orthorhombic Ti-Pd-Zn compound Ti5PdZn6 in Immm
functional: r2SCAN
states at the Fermi level: 0.52 per eV per atom

Na3La2SmS6 in C2/m
functional: r2SCAN+rVV10
volume: 24.5 Å³/atom

monoclinic NiGeSe3 in C2/m
functional: r2SCAN+rVV10
mean electron effective mass: 0.56 m_e

hexagonal WS2 (tungsten(IV) sulfide) in P-6m2
functional: r2SCAN+rVV10
distance to the next valence band: 0.14 eV

rhombohedral BaNiMo2O8 (barium nickel molybdenum oxide) in R-3
functional: r2SCAN+U
effective density of valence states at 300 K: 3.9e+20 per cm³
distance to the next valence band of its spin: 0.01 eV
distance to the valence top of the other spin: 0.33 eV

orthorhombic Cs2NaTlSb2 (cesium sodium thallium antimonide) in Ibam
functional: r2SCAN+rVV10
electron mass (along a): 0.43 m_e
electron mass (along c): 0.64 m_e
electron mass (along b): 3.2 m_e

triclinic C9H15BN8 in P-1
functional: r2SCAN+rVV10
hole mass (at 2° from a): 12 m_e
hole mass (at 8° from c): 25 m_e

Sc3BrCl7 in Cm
functional: HSE06
theoretical band gap: 0.00 eV